First-principles data

amorphous In-Zn mixed oxide with a molar In-to-Zn ratio of 1:3, O atom (bonded to 1 In and 3 Zn; 3.52 Å from the defect) at an O vacancy with one H 3.5 Å away (charge -1; as H on metal; the missing O was bonded to 1 In and 3 Zn; the metals nearest to the vacant site are Zn at 1.5 Å, Zn at 2.0 Å, Zn at 2.1 Å, In at 2.1 Å and In at 3.5 Å) / r2SCAN (remark: such values missed their lab check; a learned potential made the glass; it may ionize in a larger cell; metals trap two of the electrons, and in HSE06 such forms are almost never as stable as charge +1) / quadrupole coupling C_Q of ¹⁷O: -1.26 MHz / field-gradient asymmetry η: 0.13
W (Im-3m), randomly placed Ir atoms on W sites, 12.0 per 100 lattice sites / PBEsol / density of states at the Fermi level: 0.66 states/(eV atom)
C diffusion along the coincidence interface of Cu(111) with two sheets of graphene, graphene strained by -1.5% and -1.5% to fit a 12:13 surface-cell match at 16.1° rotation / RPBE+D4 (remark: the same calculation in r2SCAN missed its lab check; an idealized interface; its electronic state is unsure; its dispersion energy is unsure) / energy of the interstitial C above the most stable state of C there: 0.00 eV
ordered Hf0.5Zr0.5O2 (Pc), Hf-site Sc, spin-polarized, total moment 1 μB at charge state 0 and 0 μB at charge state -1 / HISS (remark: the same atoms are lower as another defect; such values missed their lab check) / relaxation energy (charge 0, from the geometry of charge -1): 1.36 eV / Huang Rhys factor (charge 0, from the geometry of charge -1): 36 / effective phonon energy (charge 0, along the 0/-1 configuration coordinate): 33 meV / relaxation energy (charge -1, from the geometry of charge 0): 1.45 eV / Huang Rhys factor (charge -1, from the geometry of charge 0): 36 / effective phonon energy (charge -1, along the 0/-1 configuration coordinate): 36 meV
the reaction SiCl3CH2CHCH2* → CH2CHCH2* + SiCl3* on Ni/Si-terminated NiSi(010) (axes b < a < c) / harmonic transition-state theory on rev-vdW-DF2 (remark: this method missed its lab check on barriers; DFT didn't follow the whole path) / log10 of the forward rate constant in s⁻¹ (200 °C): 3.0 / log10 of the forward rate constant in s⁻¹ (300 °C): 4.6 / log10 of the forward rate constant in s⁻¹ (400 °C): 5.7 / log10 of the backward rate constant in s⁻¹ (300 °C, per site at unit coverages): 2.2 / log10 of the reaction probability per collision from the gas (300 °C): 0.0
amorphous indium gallium zinc oxide with an atomic ratio of In:Ga:Zn = 1:3:6, O atom (bonded to 1 Ga and 2 Zn; to 1 Ga and 3 Zn without the defect; 2.86 Å from the defect) at an O vacancy with one H 4.0 Å away (charge -1; as H on metal; the missing O was bonded to 2 Ga and 2 Zn; the metals nearest to the vacant site are Ga at 1.3 Å, Zn at 1.8 Å, Zn at 2.0 Å, Zn at 3.1 Å and Ga at 3.6 Å) / LAK on r2SCAN geometries (remark: such values missed their lab check; a learned potential made the glass; metals trap two of the electrons, and in HSE06 such forms are almost never as stable as charge +1; includes a lasting rearrangement of the glass) / quadrupole coupling C_Q of ¹⁷O: 4.07 MHz
hexagonal lanthanum oxide, interstitial O, spin-polarized, total moment 1 μB at charge state -1 and 0 μB at charge state -2 / r2SCAN (remark: one charge is never the lowest (negative U); the host also self-traps holes; such energies were too low in their lab check) / vertical photoionization energy (hole release from charge -1): 2.20 eV
the reaction H2* + Cl* → HCl* + H* on Al/Co-terminated CoAl(110) precovered with 7.7 Cl per nm², 0.91 nm² cell / r2SCAN+rVV10//rev-vdW-DF2 (remark: the same calculation in rev-vdW-DF2 missed its lab check on clean surfaces' barriers; the energy of spin polarization is rev-vdW-DF2's; DFT didn't follow the whole path; the slab's lower magnetic state isn't used) / reverse activation barrier from the separately adsorbed products: 0.62 eV
clean Ir(111) surface, band of the symmetric Si-F stretch of F bonded to Si (one mode per cell) at the reacting site before the step F* + SiF3* → SiF4 (earlier: SiF4 dissociates at its bond to F), 1.0 nm² supercell / PBEsol (remark: such values missed their lab check in r2SCAN+rVV10) / harmonic wavenumber: 785 cm-1
iron adatom on ruthenium (0001) / transition-state theory on RPBE with r2SCAN+rVV10's prefactor (remark: the same calculation in r2SCAN+rVV10 missed its lab check on barriers) / rate per path of hopping in the easiest direction (25 °C): 1.7e+08 s⁻¹ / rate per path of hopping in the easiest direction (100 °C): 1.2e+09 s⁻¹ / rate per path of hopping in the easiest direction (250 °C): 1.1e+10 s⁻¹ / rate per path of hopping in the easiest direction (400 °C): 3.8e+10 s⁻¹
the reaction H2O2* → 2 OH* on Rh(111) precovered with 11.9 O per nm², 1.01 nm² cell / r2SCAN+rVV10//rev-vdW-DF2 (remark: the same calculation in rev-vdW-DF2 missed its lab check on clean surfaces' barriers; the energy of spin polarization is rev-vdW-DF2's; any barrier to entering the layer is left out; the slab's lower magnetic state isn't used) / energy of the transition state relative to the gas-phase reactant: -0.30 eV
clean (100) facet of MgO, ordered monolayer of the phosphonic acid C6H7O3P (R-PO(OH)2 → RPO3H* + H*, R = phenyl, H* on a surface anion), grafting density 3.79 molecules/nm², 2 per simulation cell / optB88-vdW on rev-vdW-DF2 geometries (remark: this kind of calculation missed its lab check; such changes were mostly too negative; protons moved, so the layer isn't quite the equation's product; the molecules pull a cation off the surface, and may etch it) / change in work function on coating (the step in the vacuum level, with no band bending): -0.70 eV
the reaction AlI3* → AlI2* + I* on Al-terminated θ-CuAl2(001) precovered with 2.2 acac per nm², 1.83 nm² cell, acac: acetylacetonate / harmonic transition-state theory on RPBE//rev-vdW-DF2 (remark: the layer rearranges into a higher form than its reference, and a lower one may exist; the layer has a lower arrangement that the search missed; the surface itself rearranges; may be too fast, as any rise to the separated fragments isn't counted; the reactant is unbound in this method, so this means little) / log10 of the forward rate constant in s⁻¹ (200 °C): 13.0 / log10 of the forward rate constant in s⁻¹ (300 °C): 13.1 / log10 of the forward rate constant in s⁻¹ (400 °C): 13.1
SiH3CH3* → SiH2CH3* + H* on Br-precovered, Si-terminated NbSi2(10-12) (6.5 Br/nm²), 1.53 nm² surface supercell / optB88-vdW//rev-vdW-DF2 (remark: the same calculation in rev-vdW-DF2 missed its lab check on clean surfaces' barriers; the surface itself rearranges; it binds differently on the clean surface) / energy of the transition state less that on the clean surface, both relative to the gas: 1.16 eV
excess chlorine atom in a-Ta75Si25, ensemble average over cells, tunneling effects ignored / r2SCAN + harmonic transition-state theory (remark: not checked against measurements; a most stable site has a host atom moved to another place, and a lower one may have been missed; the glass itself settled at a site, which makes this unsure; for H in metallic glasses such barriers are mostly above the measured ones; a learned potential made the glass; may be off by several orders of magnitude) / log10 of the diffusivity in m²/s (25 °C): -48.1 / log10 of the diffusivity in m²/s (100 °C): -39.8 / log10 of the diffusivity in m²/s (400 °C): -25.0
antipolar orthorhombic (Pbca) ZrO2 with Tb on 6.25% of the cation sites and compensating vacancies on 1.56% of the O sites, stress-free, one quasi-random Zr30Tb2O63 cell / r2SCAN (remark: not checked against measurements) / energy relative to the polar Pca21 phase: -4.2 meV per formula unit